Computed values

With mBEEF, we obtain for zirconium carbosulfide MAX phase (space group P6_3/mmc) (-3% biaxial strain parallel to (10-10)) a density of states within about 0.2 eV of the Fermi energy of 0.178 states/eV per atom.